Ru transport along the coincidence interface of Rh(111) with α-Al₂O₃(0001), Al-terminated, 3:1 coincidence cell, rotation angle 30°, Al₂O₃ strained by -2.2% and -2.2% / r2SCAN (remark: this method missed its lab check; an idealized interface; the cell's two interfaces act on each other across the thin layer) / substitutional ruthenium energy relative to the most stable ruthenium state there 0.00 eV
Ru diffusion along the coincidence interface of Mo(110) with Ti-terminated TiN(111), matched at 14:13 surface cells, rotated by 0.8°, TiN strained by 0.2% and -2.7% / RPBE (remark: the same calculation in r2SCAN missed its lab check; an idealized interface) / substitutional ruthenium energy relative to the most stable ruthenium state there 0.00 eV / energy of the Ru–vacancy complex on Mo sites above the most stable Ru configuration there 2.33 eV / excess energy of interstitial or interstitialcy Ru over the most favorable Ru state there 3.60 eV